[DFT (r2SCAN)] Mo₂RuB₂ in Pnnm, No. 58: incompressibility = 318 GPa
[DFT (r2SCAN)] CaAu4Cd2 in I4/mmm: incompressibility = 95 GPa
[DFT (r2SCAN)] Sc₂In₃Al in Cmmm, No. 65: incompressibility = 72 GPa
[DFT (r2SCAN)] Nb₄NiGe in P4/mcc, No. 124: incompressibility = 194 GPa
[DFT (r2SCAN)] Ti₅C₄O in R3̄m, No. 166: incompressibility = 248 GPa
[r²SCAN+rVV10] GaGe₂Bi in I4̄2d, No. 122: incompressibility = 55 GPa
[DFT (r2SCAN)] Li₁₁TiAs₅ in Cm, No. 8: incompressibility = 35 GPa
[DFT (r2SCAN)] C15 HfCr₂: incompressibility = 63 GPa
[DFT (r2SCAN)] ZrRhP in Pnma, No. 62: incompressibility = 210 GPa
[r²SCAN+rVV10] TlZrF5 in P21/c: incompressibility = 48 GPa
[DFT (r2SCAN)] Sc₂InO in Cmcm, No. 63: incompressibility = 99 GPa
[DFT (r2SCAN)] MnFeP₂ in Pmc2₁, No. 26: incompressibility = 148 GPa
[DFT (r2SCAN)] L12 Fe3Ga in Pm-3m: incompressibility = 173 GPa
[DFT (r2SCAN)] Tb₂Co₂Tl in Cmmm, No. 65: incompressibility = 74 GPa
[r²SCAN+rVV10] BaAu₂GeS₄ in I222, No. 23: incompressibility = 38 GPa
[DFT (r2SCAN)] SrGa₂Sb₂O₇ in R32, No. 155: incompressibility = 58 GPa
[DFT (r2SCAN)] pyrite-type PtP2 in Pa-3: incompressibility = 192 GPa
[DFT (r2SCAN)] MnCo₅Al₄ in R3̄m, No. 166: incompressibility = 188 GPa
[r²SCAN+U] LaCrSbO₆ in Cc, No. 9: incompressibility = 143 GPa
[DFT (r2SCAN)] KCuHfS₃ in Cmcm, No. 63: incompressibility = 45 GPa
[DFT (r2SCAN)] BaLa₂PdO₅ in P4/mbm, No. 127: incompressibility = 123 GPa
[DFT (r2SCAN)] RbIn₃O₅ in Pnma, No. 62: incompressibility = 85 GPa
[DFT (r2SCAN)] Au2TiIn in Fm-3m: incompressibility = 132 GPa
[DFT (r2SCAN)] CoScTe in F-43m: incompressibility = 121 GPa